First-principles data

When CH3NCC(CH2)O on δ-Ni2Si(100), Ni-terminated, in the b < a < c axis setting is calculated with rev-vdW-DF2, the longest C-N bond length in the adsorbate is 1.46 Å.
When the isolated neutral Sr–I diatomic system (lowest electronic state found, positive if the I end is positive) is calculated with scalar-relativistic r²SCAN, the dipole at 1.4 Å internuclear separation is -0.62 D, the dipole at 1.5 Å internuclear separation is 0.37 D, the dipole at 1.6 Å internuclear separation is -0.81 D, the dipole at 1.8 Å internuclear separation is -2.83 D, the dipole at 2 Å internuclear separation is -3.19 D and the dipole at 2.2 Å internuclear separation is -3.04 D.
We ran r2SCAN on cubic GaAs (gallium arsenide) (#216) (under a constant hydrostatic pressure of 4 GPa, in tension along [100], other stresses relaxed, stress and strain counted from the hydrostatic state) and found that its transverse strain along [010] at 15% tensile strain is -3.8 %, its transverse strain along [010] at 17.5% tensile strain is -4.2 %, its transverse strain along [010] at 20% tensile strain is -4.6 %, its transverse strain along [010] at 22.5% tensile strain is -5.0 %, its transverse strain along [010] at 25% tensile strain is -5.4 % and its transverse strain along [010] at 27.5% tensile strain is -6.0 %.
We ran r²SCAN + one-dimensional multiphonon theory with HSE06 coupling on N_Al in AlN (aluminum nitride) (net spin 0 μB at charge +2 and 1 μB at charge +1) (remark: the carrier changes its orbital on the way; such values missed their lab check badly, and real capture can be far faster) and found that its hole capture cross-section σp at 300 K via direct multiphonon emission, defect charge q = +1 before capture is 5.7e-18 cm².
When the Al_Si–N_Si complex in Si (charge 0, atom: N with 3 Si at 1.97 Å and 1 Al at 2.12 Å, part of the defect) is calculated with PBEsol ΔSCF on r²SCAN geometries (remark: such values missed their lab check; one k-point can split like atoms by about 0.3 eV; less sure, as charge may have moved towards the hole), the ΔEB(N 1s) relative to N_Si (q = -1) is 1.41 eV.
We ran r²SCAN-D4//PBE0-D3(BJ) on the gas-phase reaction SbCl2(NEt2) → SbCl2 + NEt2 (remark: not checked against measurements) and found that its bond dissociation enthalpy at 298 K is 209.6 kJ/mol.
When the nonpolar orthorhombic Pbcn polymorph of Hf0.5Zr0.5O2 at an Ce cation fraction of 6.25% (clamped to the polar phase's (001) plane at -1% biaxial strain, in its own lowest orientation, one quasi-random Hf15Zr15Ce2O64 cell) is calculated with r²SCAN+rVV10, the effective number of nearest neighbors of Ce is 5.8, the mean Ce bond length is 2.237 Å, the effective number of nearest neighbors of Hf is 5.8, the mean Hf bond length is 2.086 Å, the effective number of nearest neighbors of Zr is 5.8 and the mean Zr bond length is 2.097 Å.
When B on C's site next to F on C's site in 4H-SiC (P63mc) (4H polytype, charge +1, spin 1/2, on the quasi-cubic site of C and the quasi-cubic site of C, about C1 symmetry) is calculated with HSE06 (remark: this charge is never the stable one), the total spin-up minus spin-down population of the B atoms is 0.01 electrons, the total spin-up minus spin-down population of the C atoms is 0.20 electrons, the total spin-up minus spin-down population of the F atoms is 0.12 electrons and the total spin-up minus spin-down population of the Si atoms is 0.67 electrons.